{"compound": "Ta3Nb5N8", "space_group": "P-6m2", "system": "C substituting for N (site 1 of 4), 12.5% C", "method": "DFT (LDA)", "near-Fermi-level density of states (DOS, window half-width ≈ 0.4 eV) [states/eV per atom]": 0.246}
{"compound": "ordered SnS₁.₂Se₀.₈", "system": "ultrathin sheet", "method": "r²SCAN+rVV10", "electron affinity χ [eV]": 5.22}
{"compound": "MgCu₄P₂ (magnesium copper phosphide)", "system": "(001) surface slab, about 9 Å thick (on the ordered crystal's own axes)", "method": "DFT-PBEsol", "vacuum work function [eV]": 4.83}
{"compound": "AuCuInSn3", "space_group": "P3m1", "system": "Bi substituting for Sn (site 4 of 6), 1 in 18", "method": "DFT-PBEsol", "substitutional energy [eV]": 0.27}
{"compound": "ordered BiSbS₀.₅Te₂.₅", "space_group": "P1̄", "system": "P on the Sb site (P_{Sb}), 1 in 6", "method": "r²SCAN0", "calculated width of the largest electronic gap close to EF [eV]": 1.178, "calculated E_gap (HOMO-LUMO) [eV]": 1.178}
{"compound": "TiRh8", "space_group": "I4/mmm", "system": "(110) surface, 11.4 Å film", "method": "DFT (r2SCAN)", "surface energy γ [J/m2]": 2.41}
{"compound": "Nb6Mo5Ru", "space_group": "Immm", "system": "(001) surface, 13.5 Å film", "method": "DFT (r2SCAN)", "surface energy γ [J/m2]": 2.85}
{"compound": "Ru2Pt3", "space_group": "R-3m", "system": "(10-11) surface, 9.4 Å film", "method": "optB88-vdW", "vacuum work function [eV]": 5.35}